Calculated properties

Task: estimate the GGA-PBEsol result for a single Ru adatom on Cu(111) with Co in a quarter of its top layer (remark: a lower site may have been missed; the added element's arrangement is assumed).
Answer: dTS(ad–Cu), shortest, lowest-barrier hop 2.28 Å, zTS − z_top(clean) for the lowest-barrier hop 1.67 Å, Bader charge at the saddle point for the most favorable hop 0.00 e and unsigned Hirshfeld spin moment of the adatom in the transition state for the easiest hop 2.12 Bohr magnetons

Q: What does GGA-PBEsol give for a single Cu adatom on 1 ML pseudomorphic Cu/Rh(111) (remark: the added element's arrangement is assumed)?
A: The dTS(ad–Cu), shortest, lowest-barrier hop is 2.28 Å, the zTS − z_top(clean) for the lowest-barrier hop is 1.69 Å, the Bader charge at the saddle point for the most favorable hop is 0.00 e and the unsigned Hirshfeld spin moment of the adatom in the transition state for the easiest hop is 0.00 Bohr magnetons.

Task: estimate the r²SCAN+rVV10 result for an isolated W adatom on W(110) with 0.25 ML of Cu substituted into the surface layer (remark: the added element's arrangement is assumed).
Answer: shortest adatom–Cu bond length at the global-minimum site 2.41 Å, height above the topmost atom of the clean surface at the most stable adsorption site 1.58 Å, Bader charge at the lowest-energy site -0.13 e and abs(ms) of the adatom from Hirshfeld partitioning, lowest-energy adsorption site 0.00 Bohr magnetons

Task: estimate the RPBE result for a single Ru adatom on one layer of pseudomorphic Cu on Co(0001) (remark: the added element's arrangement is assumed).
Answer: shortest adatom–Cu bond length at the global-minimum site 2.42 Å, height above the topmost atom of the clean surface at the most stable adsorption site 1.91 Å, Bader charge at the lowest-energy site 0.04 e and abs(ms) of the adatom from Hirshfeld partitioning, lowest-energy adsorption site 2.37 Bohr magnetons

Q: What does r²SCAN+rVV10 give for a single Ir adatom on a pseudomorphic Cu bilayer on Ir(111) (remark: the adatom is metastable, as it's lower once it enters or rearranges the surface; it's partly embedded in the top layer; the program warned about an electronic state; the added element's arrangement is assumed)?
A: The shortest adatom–Cu bond length at the global-minimum site is 2.32 Å, the height above the topmost atom of the clean surface at the most stable adsorption site is 0.72 Å, the Bader charge at the lowest-energy site is -0.55 e and the abs(ms) of the adatom from Hirshfeld partitioning, lowest-energy adsorption site is 0.00 Bohr magnetons.

Q: What does r²SCAN+rVV10 give for a single Cu adatom on 1 ML pseudomorphic Cu/Ta(110) (remark: the added element's arrangement is assumed)?
A: The dTS(ad–Cu), shortest, lowest-barrier hop is 2.32 Å, the zTS − z_top(clean) for the lowest-barrier hop is 0.24 Å, the Bader charge at the saddle point for the most favorable hop is -0.32 e and the unsigned Hirshfeld spin moment of the adatom in the transition state for the easiest hop is 0.00 Bohr magnetons.

Task: estimate the r²SCAN+rVV10 result for the Mo adatom on pseudomorphic 2 ML Cu/Ru(0001) (remark: a lower site may have been missed; functionals disagree on its spin; the added element's arrangement is assumed).
Answer: dTS(ad–Cu), shortest, lowest-barrier hop 2.53 Å, zTS − z_top(clean) for the lowest-barrier hop 1.94 Å, Bader charge at the saddle point for the most favorable hop 0.33 e and unsigned Hirshfeld spin moment of the adatom in the transition state for the easiest hop 4.21 Bohr magnetons